Simulation summary

α-cristobalite SiO2(101) slab with 4.9 single Si–OH groups per square nanometer of surface, reaction Y-O-H* + GaMe3 → Y-O-GaMe2* + CH4 (next cycle's ligand exchange; following O-H* + YCp3 → O-Y(C5H5)2* + CpH and then O-Y(C5H5)2* + H2O → O-Y(C5H5)(OH)* + CpH and then O-Y(C5H5)(OH)* + H2O → O-Y(OH)2* + CpH; the grafted Y is bonded to three O and one OH of the surface), simulation cell of area 1.63 nm²; rev-vdW-DF2//r2SCAN+rVV10 (remark: not checked against measurements; a surface group had already gained or lost an atom, unlike in the equation; the starting fragment isn't quite the equation's); E_ads before reaction (negative = bound) -1.21 eV; energy of the separated products relative to the separated reactants -1.39 eV; ΔE_rxn from separated reactants to products still adsorbed on the surface -1.46 eV; ΔE for desorption of the volatile product 0.07 eV